crystal; symmetry; case; method; remark; result
SnSi3; P-4m2; Bi substituting for Sn (site 2 of 2), 1 in 6; hybrid DFT (HSE06); -; theoretical E_LUMO − E_HOMO 0.000 eV
In3Al2GaAs3Sb3; P31m; -; GAM; -; mean atomic volume 31.0 Å^3/atom
CaPdP; Pmc21; -; DFT (LDA); doubtful: it includes the strain energy of another functional's geometry; formation enthalpy -1.08 eV per atom
HfSbTe; Immm; (100) surface, 5.8 Å film; DFT (r2SCAN); -; "mean NN distance 2.862 Å; distance between the top and bottom atomic planes of the slab 4.697 Å; shortest interatomic distance 2.759 Å"
HfSHBr; -; In dopant on a Hf site in a sheet, on 1 of 9 sublattice sites; TASK; doubtful; "net spin magnetic moment per cell 0.500 μB; maximum local spin moment 0.036 μB"
Sc3AlN2; P63/mmc; neutral N vacancy, 48-atom simulation cell; DFT (PBEsol); -; density of states N(E) averaged over approximately EF ± 0.4 eV 0.430 states/eV per atom
beta-MoB; Cmcm; (100) surface, 6.3 Å film; vdW-DF3-opt2; -; density of states N(E) averaged over approximately EF ± 0.2 eV 0.725 states/eV per atom
Sc2CS; P63/mmc; (11-20) surface, 6.8 Å film; hybrid DFT (HSE06); -; valence band maximum below the vacuum level 4.49 eV
PbCdSn2Te4; Pmmm; -; PET-OMat-S (machine-learned potential); -; "Hill shear modulus 19.22 GPa; Hill Young's modulus EH 49.95 GPa; Γ-point frequency of the computational cell's topmost phonon branch 109.3 cm^-1; polycrystalline Poisson's ratio ν (Hill average) 0.300; longitudinal sound speed in the polycrystalline material 3.137 km/s; polycrystalline shear wave velocity 1.678 km/s"
Sc2Zn2Sn; P4/mbm; neutral antisite Sc on the Zn sublattice, vs. pure elements, 30 atoms/cell; DFT (r2SCAN); -; E_f 1.84 eV
La8Rh5Ag; I-4; -; r2SCAN+SOC; -; density of states N(E) averaged over approximately EF ± 0.4 eV 0.606 states/eV per atom
CaNb2Ru3; P4/mmm; -; HSE12s; -; mean atomic volume 17.1 Å^3/atom